Computed values

| Crystal | Symmetry | System | Method | Remark | Result |
|---|---|---|---|---|---|
| β-trisilicon tetranitride | P63/m | Al–Si defect pair (Al_Si–Si_N), on the N site with 3 Si neighbours at a mean 1.73 Å, net spin 1 μB at charge +3 and 0 μB at charge +2, in a metastable form at charge +3 | HISS | it has rearranged away from the named sites; one charge is never the lowest (negative U); such barriers missed their lab check, and real ones can be far lower | Eb,p (classical, CC diagram, q = +2 before capture) 0.09 eV; activation barrier for capture of a hole at charge +2, Marcus model 0.09 eV |
| amorphous In-Zn oxide (In:Zn = 1:1) | - | O atom (bonded to 3 In and 1 Zn at 1.99 to 2.29 Å), defect-free, quenched sample 5 | LAK on r2SCAN geometries | such values missed their lab check; a learned potential made the glass | C_Q(¹⁷O) 2.64 MHz |
| clean titanium (0001) surface | - | ordered monolayer of the phosphonic acid C4H11O3P (R-PO(OH)2 → RPO3H* + ½ H2, R = butyl), 3.37 molecules per nm², 1 per cell | optB88-vdW on rev-vdW-DF2 geometries | not checked against measurements; r2SCAN+rVV10's magnetism here may be an artefact; noisy by about 0.05 eV | work function of the surface without the monolayer 4.58 eV |
| amorphous SiO2 surface with 4.1 OH groups per square nanometer | - | reaction (O)2ZrCl2* + H2O → (O)2ZrCl(OH)* + HCl (co-reactant's ligand exchange; following O-H* + ZrCl4 → O-ZrCl3* + HCl and then O-H* + O-ZrCl3* → (O)2ZrCl2* + HCl; the grafted Zr is bonded to two O and one OH of the surface), 1.45 nm² cell | transition-state theory on HSE06-D3(BJ)//r2SCAN+rVV10 with a ωB97M-V cluster correction | r2SCAN+rVV10 missed its lab check on barriers; one patch of a glass that a learned potential made; the products lie above the transition state | log10 of the pseudo-first-order rate constant (s⁻¹) for reaction of a free site with the gas at 1 Torr and 300 °C 2.3; log10 of the pseudo-first-order rate constant (s⁻¹) for reaction of a free site with the gas at 1 Torr and 400 °C 2.2; common logarithm of the rate coefficient in s⁻¹ for reaction from the adsorbed state at T = 100 °C -0.4; common logarithm of the rate coefficient in s⁻¹ for reaction from the adsorbed state at T = 200 °C 2.1; common logarithm of the rate coefficient in s⁻¹ for reaction from the adsorbed state at T = 300 °C 3.8; common logarithm of the rate coefficient in s⁻¹ for reaction from the adsorbed state at T = 400 °C 5.0 |
| the reaction Zn(C2H5)2* → Zn(C2H5)* + C2H5* on Ru(0001) precovered with 11.8 F per nm² | - | 1.02 nm² cell | optB88-vdW//rev-vdW-DF2 | the same calculation in rev-vdW-DF2 missed its lab check on clean surfaces' barriers; only an estimate, as no saddle converged; a reactant or product has no intact minimum | saddle-point energy with respect to the gaseous reactant -2.11 eV |
| clean molybdenum (110) surface | - | ordered monolayer of the thiol C11H25NS (R-SH → RS* + ½ H2, R = 11-aminoundecyl), 3.58 molecules per nm², 1 per cell | rev-vdW-DF2 | this kind of calculation missed its lab check; such changes were mostly too negative | work function shift relative to the uncoated surface -2.39 eV |
| 6-fold site of α-AlF3(01-12) | - | reaction Al* + 3 F* + Htfac(g) → Al vacancy + AlF2(tfac)(g) + HF(g) (tfac = trifluoroacetylacetonate) at a top Al atom (originally bonded to 6 F), 1.92 nm² cell | ωB97M-V//r2SCAN+rVV10 | r2SCAN+rVV10 missed its lab check on which materials etch | net reaction energy per atom removed 4.47 eV |
| non-crystalline In–Ga–Zn oxide with [In]:[Ga]:[Zn] = 1:3:6 | - | O atom (bonded to 3 Ga; 3.05 Å from the defect) at an O vacancy holding one H (charge +1; as H on metal; the missing O was bonded to 1 In, 1 Ga and 2 Zn; nearest metals Zn at 1.9 Å, Zn at 2.0 Å, Ga at 2.4 Å, In at 2.4 Å and Zn at 2.9 Å) | LAK on r2SCAN geometries | such values missed their lab check; a learned potential made the glass | C_Q(¹⁷O) 4.52 MHz |
| bare Rh(111) | - | band of the bend of CH bonded to two C and Rh (mixed with the C-C stretch of CH bonded to two C and Rh; the 4th highest in wavenumber of 6 such; one mode per cell) at the reacting site after the step RuCp2 → Ru(C5H5)* + C5H5*, 1.0 nm² cell | PBEsol | not checked against measurements; the product may have lower forms | infrared intensity I⊥ (per cell, field perpendicular to the surface plane) 0.0 km/mol |
| germanium | - | Sb–vacancy pair (E center) (Sb_Ge–Vac_Ge), at the measured lattice, charge 0, spin 1/2, about Cs symmetry, nucleus: Ge with 3 Ge at 2.47 to 2.57 Å, 3.64 Å from the atom with the most spin, mean of 2 alike | DD-PBE0 on HSE06 geometries | the isotropic part lacks core polarization | isotropic hyperfine coupling A_iso of the ⁷³Ge nucleus -15.0 MHz; ⁷³Ge axial hyperfine parameter b (defined by A∥ = a + 2b) -0.60 MHz |
| gaseous Se(OEt) | - | name: ethoxoselenium | binary-encounter-Bethe (BEB) theory on G0W0 levels//ωB97X-D3(BJ) | not checked against measurements | total electron impact ionisation cross-section at 70 eV 11.7 Å²; total electron impact ionisation cross-section at 100 eV 11.3 Å²; total electron impact ionisation cross-section at 200 eV 8.92 Å²; total electron impact ionisation cross-section at 500 eV 5.20 Å²; total electron impact ionisation cross-section at 1000 eV 3.14 Å² |
| Al2SiO5/GaN(0001) | - | N atom (bonded to 1 Si at 1.71 Å and 3 Ga at 2.00 to 2.13 Å; bonded to the added Si; 1.5 Å into the GaN from the interface at the Ga face (0001) of GaN) at a Ga dangling bond (backed by three N) with Si in place of the Ga (charge +2; 1.4 Å into the GaN from the interface at the Ga face (0001) of GaN) in a stack | r2SCAN ΔSCF on HSE06 geometries | atoms' shifts narrowly missed their lab check; one small model of the interface | N 1s core-level shift (CLS) from the mean binding energy inside the GaN in the absence of the defect 1.89 eV |